Calculated properties

formula  symmetry  case  theory  remark  overall reaction energy per atom removed [eV]
β-ZrF4(-111)  -  reaction Zr* + 4 F* + CO(g) → Zr vacancy + ZrF4(CO)(g) at a top Zr atom (originally bonded to 6 F), 1.80 nm² cell  RPBE//r²SCAN+rVV10  not checked against measurements  0.42
fluorinated α-Al2O3 (0001) surface with an F coverage of 10.2 nm⁻²  -  reaction Al* + 3 F* + 2 SiCl4(g) → Al vacancy + AlFCl2(g) + 2 SiFCl3(g) at a top Al atom (originally bonded to 3 F and 3 O), rebuilt surface, 1.37 nm² simulation cell  HSE06-D3(BJ)//r²SCAN+rVV10  r2SCAN+rVV10 missed its lab check on which materials etch; the starting site has a lower form; the surface has many rebuilt forms, and lower ones may exist  3.98
bulk HfF4  C2/c  etch reaction HfF4(s) + 3 HCl(g) → HfFCl3(g) + 3 HF(g)  ωB97M-V//r²SCAN+rVV10  only r2SCAN+rVV10 has a lab check's verdict  3.33
sixfold-coordinated site on GaF3(01-12)  -  reaction Ga* + 3 F* + Al(CH3)3(g) → Ga vacancy + GaF2(CH3)(g) + AlF(CH3)2(g) at a top Ga atom (originally bonded to 6 F), simulation cell with a 2.01 nm² cross-section parallel to the surface  ωB97M-V//r²SCAN+rVV10  r2SCAN+rVV10 missed its lab check on which materials etch  2.75
fluorinated m-HfO2(-111) with 18.3 F/nm²  -  reaction Hf* + 4 F* + 2 Hdmae(g) → Hf vacancy + HfF2(dmae)2(g) + 2 HF(g) (dmae = 2-dimethylaminoethoxide) at a top Hf atom (originally bonded to already come out onto the surface, 6.3 Å from its site, and has 6 F), rebuilt surface, 1.31 nm² simulation cell  r²SCAN+rVV10  this method missed its lab check on which materials etch; the last uptake includes an O atom's return to its site; the surface has many rebuilt forms, and lower ones may exist; the surface is metastable, as it has a lower form  2.45
fluorinated m-ZrO2(-111) with 18.0 F/nm²  -  reaction Zr* + 4 F* + 4 Hacac(g) → Zr vacancy + Zr(acac)4(g) + 4 HF(g) at a top Zr atom (originally bonded to already come out onto the surface, 6.4 Å from its site, and has 6 F), rebuilt surface, 1.33 nm² simulation cell  ωB97M-V//r²SCAN+rVV10  r2SCAN+rVV10 missed its lab check on which materials etch; the surface has many rebuilt forms, and lower ones may exist; the surface is metastable, as it has a lower form  2.27
bulk ZnCl2  Pna21  etch reaction ZnCl2(s) + NMe3(g) → ZnCl2(NMe3)(g)  RPBE//r²SCAN+rVV10  only r2SCAN+rVV10 has a lab check's verdict  -0.14
bulk InF3 crystal  R-3c  etch reaction InF3(s) + 2 HBr(g) → InFBr2(g) + 2 HF(g)  r²SCAN+rVV10  -  1.95
fluorinated wurtzite ZnO(10-10), with 11.9 F per nm²  -  reaction Zn* + 2 F* + CH4(g) → Zn vacancy + ZnF(CH3)(g) + HF(g) at a top Zn atom (originally bonded to 4 F and 1 O), 1.34 nm² cell  HSE06-D3(BJ)//r²SCAN+rVV10  r2SCAN+rVV10 missed its lab check on which materials etch; the surface is metastable, as it has a lower form  3.14
LaF3(0001) facet  -  reaction La* + 3 F* + CH3SH(g) → La vacancy + LaF2(SCH3)(g) + HF(g) at a top La atom (originally bonded to 9 F), simulation cell with a 1.33 nm² cross-section parallel to the surface  ωB97M-V//r²SCAN+rVV10  r2SCAN+rVV10 missed its lab check on which materials etch  7.48
NiCl2(10-14) facet  -  reaction Ni* + 2 Cl* + HCOOH(g) → Ni vacancy + NiCl(HCOO)(g) + HCl(g) at a top Ni atom (originally bonded to 5 Cl), simulation cell with a 1.44 nm² cross-section parallel to the surface  RPBE//r²SCAN+rVV10  r2SCAN+rVV10 missed its lab check on which materials etch  1.87
α-AlF3(01-12), 5c site  -  reaction Al* + 3 F* + 2 SiH4(g) → Al vacancy + AlH2F(g) + 2 SiH3F(g) at a top Al atom (originally bonded to 5 F), simulation cell with a 1.92 nm² cross-section parallel to the surface  HSE06-D3(BJ)//r²SCAN+rVV10  r2SCAN+rVV10 missed its lab check on which materials etch  6.34
LiF(100) facet  -  reaction Li* + F* + pyridine(g) → Li vacancy + LiF(py)(g) (py = pyridine) at a top Li atom (originally bonded to 5 F), simulation cell with a 1.18 nm² cross-section parallel to the surface  RPBE//r²SCAN+rVV10  not checked against measurements  2.43
YF3(010) facet  -  reaction Y* + 3 F* + 2 Hacac(g) → Y vacancy + YF(acac)2(g) + 2 HF(g) at a top Y atom (originally bonded to 8 F), simulation cell with a 1.66 nm² cross-section parallel to the surface  HSE06-D3(BJ)//r²SCAN+rVV10  r2SCAN+rVV10 missed its lab check on which materials etch  4.70
ZnF2(110) facet  -  reaction Zn* + 2 F* + 2 H(Me2amd)(g) → Zn vacancy + Zn(Me2amd)2(g) + 2 HF(g) (Me2amd = N,N'-dimethylacetamidinate) at a top Zn atom (originally bonded to 5 F), simulation cell with a 1.65 nm² cross-section parallel to the surface  r²SCAN+rVV10  this method missed its lab check on which materials etch  3.95
MgCl2(10-14) facet  -  reaction Mg* + 2 Cl* + 2 HCOOH(g) → Mg vacancy + Mg(HCOO)2(g) + 2 HCl(g) at a top Mg atom (originally bonded to 5 Cl), simulation cell with a 1.56 nm² cross-section parallel to the surface  rev-vdW-DF2//r²SCAN+rVV10  r2SCAN+rVV10 missed its lab check on which materials etch  2.62